{"compound": "Ga2TeSe", "system": "sheet", "method": "rev-vdW-DF2", "remark": "doubtful", "electron affinity [eV]": 4.12}
{"compound": "Sr₃Pb₃Sn₂O₂", "space_group": "R-3m, rhombohedral", "system": "superlattice with 1/1 periodicity", "method": "r²SCAN", "volume [Å³/atom]": 26.5}
{"compound": "AgCuZrS₃", "space_group": "Cmcm, orthorhombic", "method": "DFT-LDA", "calculated band gap [eV]": 0.49}
{"compound": "Nb₂CrIr", "space_group": "P4/mmm, tetragonal", "method": "GGA-PBEsol", "energy of formation [eV/atom]": -0.22}
{"compound": "Nb4P2BN", "space_group": "P-3m1", "system": "1 + 1 superlattice", "method": "PET-OMat-S (machine-learned potential)", "shear modulus (Hill average) [GPa]": 102.6, "Young's modulus (Hill average) [GPa]": 262.8, "highest zone-centre vibration of the computed cell [cm⁻¹]": 606.4, "Poisson's ratio (Hill average)": 0.281, "longitudinal speed of sound in a polycrystal [km/s]": 7.033, "transverse speed of sound in a polycrystal [km/s]": 3.881}
{"compound": "Mg₂SiGeO₆", "space_group": "C2/m, monoclinic", "system": "superlattice with 1/1 periodicity", "method": "MACE-MPA-0 (machine-learned potential)", "volume [Å³/atom]": 8.9}
{"compound": "MgAuB₄", "space_group": "P6/mmm, hexagonal", "system": "superlattice with 1/1 periodicity", "method": "HSE", "remark": "doubtful: it includes the strain energy of another functional's geometry", "energy of formation [eV/atom]": 0.28}
{"compound": "Sr₃MgSe₄", "space_group": "P4/mmm, tetragonal", "method": "HSE", "calculated band gap [eV]": 2.73}
{"compound": "La₂AgAuO₄", "space_group": "P-1, triclinic", "system": "superlattice with 1/1 periodicity", "method": "r²SCAN", "mean electron mass [m_e]": 0.62}
{"compound": "Ga₂TeS", "space_group": "P6₃mc, hexagonal", "method": "optPBE-vdW", "mean electron mass [m_e]": 0.19}
{"compound": "W₄RuRhAg₂", "space_group": "Pmma, orthorhombic", "system": "superlattice with 2/2 periodicity", "method": "v2-sregTM", "density of states within about 0.4 eV of the Fermi level [states/eV per atom]": 0.743}
{"compound": "Pd3Cu2Sb", "space_group": "Cmmm", "method": "PET-MAD-S 1.6 (machine-learned potential)", "volume [Å³/atom]": 14.9}
{"compound": "Te₂As₂S", "system": "2D sheet", "method": "sX-LDA", "ionization energy [eV]": 5.31}
{"compound": "TiNi₄", "space_group": "R-3m, rhombohedral", "method": "r²SCAN", "volume [Å³/atom]": 11.5}
{"compound": "ZrTiCo₄", "space_group": "F-43m, cubic", "method": "PBEsol+DMFT", "largest lasting moment of a d shell in the paramagnet [μB]": 0.227, "largest instantaneous moment of a d shell [μB]": 1.634, "mass enhancement of the quasiparticles": 1.394}
{"compound": "post-perovskite MgGeO3", "space_group": "Cmcm", "method": "r²SCAN", "lattice constant a [Å]": 2.810, "lattice constant b [Å]": 9.335, "lattice constant c [Å]": 6.931, "density [g/cm³]": 5.294, "mean distance to the nearest neighbour [Å]": 1.930, "mean distance from Ge to its 6 nearest neighbours [Å]": 1.908, "measured": "MgGeO3 (ilmenite, R-3): density = 4.97 g/cm³"}
{"compound": "TaVIr₂", "space_group": "P4/mmm, tetragonal", "system": "superlattice with 1/1 periodicity", "method": "PET-OMat-S (machine-learned potential)", "shear modulus (Hill average) [GPa]": 120.3, "Young's modulus (Hill average) [GPa]": 312.9, "elastic constant C11 [GPa]": 455.2, "elastic constant C12 [GPa]": 139.8, "elastic constant C13 [GPa]": 184.3, "elastic constant C33 [GPa]": 424.1}
{"compound": "La₄MgAgPb₂", "space_group": "P4/mmm, tetragonal", "system": "superlattice with 3/3 periodicity", "method": "HSE", "calculated band gap [eV]": 0.00}
{"compound": "ZrTiAl₆", "space_group": "I4mm, tetragonal", "system": "superlattice with 1/1 periodicity", "method": "WC", "density of states within about 0.4 eV of the Fermi level [states/eV per atom]": 0.324}
{"compound": "Mg₂Ag₂AsP", "space_group": "P4mm, tetragonal", "system": "superlattice with 3/3 periodicity", "method": "r²SCAN", "density [g/cm³]": 5.595, "mean distance to the nearest neighbour [Å]": 2.656, "lattice constant a [Å]": 4.009, "lattice constant c [Å]": 20.51, "mean distance from P to its 9 nearest neighbours [Å]": 2.768, "mean distance from As to its 9 nearest neighbours [Å]": 2.817}
{"compound": "InGaSe₂", "system": "2D sheet", "method": "HSE06+D3(BJ)", "calculated band gap [eV]": 2.45}
{"compound": "Ni₆MnBi", "space_group": "R-3m, rhombohedral", "system": "superlattice with 2/2 periodicity", "method": "r²SCAN", "density of states within about 0.4 eV of the Fermi level [states/eV per atom]": 0.626, "spin polarisation near the Fermi level [%]": -28.79, "largest spin moment on one atom [μB]": 3.684}
{"compound": "La₂VWN₄", "space_group": "Pmmm, orthorhombic", "system": "superlattice with 3/3 periodicity", "method": "PET-OMat-S (machine-learned potential)", "energy of formation [eV/atom]": -1.15}
{"compound": "CdTi₂C", "space_group": "R-3m, rhombohedral", "method": "r²SCAN", "density of states within about 0.4 eV of the Fermi level [states/eV per atom]": 0.486}
{"compound": "WRh₂Cu", "space_group": "I4/mmm, tetragonal", "method": "PET-OMat-S (machine-learned potential)", "bulk modulus [GPa]": 249}
{"compound": "Cu₆InSn", "space_group": "P-6m2, hexagonal", "system": "superlattice with 1/1 periodicity", "method": "SevenNet-0 (machine-learned potential)", "shear modulus (Hill average) [GPa]": 17.10, "Young's modulus (Hill average) [GPa]": 48.71, "highest zone-centre vibration of the computed cell [cm⁻¹]": 216.9, "Poisson's ratio (Hill average)": 0.425, "longitudinal speed of sound in a polycrystal [km/s]": 3.834, "transverse speed of sound in a polycrystal [km/s]": 1.388}
{"compound": "CrFeNi8", "space_group": "P4/n", "system": "2 + 2 superlattice", "method": "SevenNet-l3i5 (machine-learned potential)", "shear modulus (Hill average) [GPa]": 81.67, "Young's modulus (Hill average) [GPa]": 215.7, "Poisson's ratio (Hill average)": 0.320, "longitudinal speed of sound in a polycrystal [km/s]": 5.930, "transverse speed of sound in a polycrystal [km/s]": 3.049, "elastic Debye temperature [K]": 458.3}
{"compound": "PdPtIn₃Ga", "space_group": "Pma2, orthorhombic", "system": "superlattice with 2/2 periodicity", "method": "GGA-PBEsol", "energy of formation [eV/atom]": -0.42}
{"compound": "Fe₂Pt₃Co", "space_group": "P4/mmm, tetragonal", "method": "GGA-PBEsol", "volume [Å³/atom]": 13.3}
{"compound": "Nb₂WAl", "space_group": "P4/mmm, tetragonal", "method": "GGA-PBEsol", "volume [Å³/atom]": 16.6}
{"compound": "WBO₄", "space_group": "I-4, tetragonal", "method": "rSCAN", "density of states within about 0.4 eV of the Fermi level [states/eV per atom]": 0.417}
{"compound": "AgAuP₂O₄", "space_group": "Pm, monoclinic", "system": "superlattice with 1/1 periodicity", "method": "HSE06+D3", "calculated band gap [eV]": 1.16}